bare Ru(0001), reaction Si(nPr)(OMe)3 → Si(nPr)(OMe)2* + OMe* (Si(nPr)(OMe)3 = trimethoxy(propyl)silane), 1.01 nm² cell, gas at 10 Pa; transition-state theory on optB88-vdW//r2SCAN+rVV10 (remark: r2SCAN+rVV10 missed its lab check on sticking probabilities); log10 of the rate constant of the reaction from the adsorbed state in s⁻¹ (250 °C): 9.5
dissociative electron attachment to gas-phase TiCl(NH₂)₃ yielding Ti(NH₂)₃⁻ + Cl; ωB97M-V//ωB97X-D3(BJ) (remark: not checked against measurements; a ground state's spin is unsure; spin-contaminated); thermochemical threshold energy at 0 K: 4.52 eV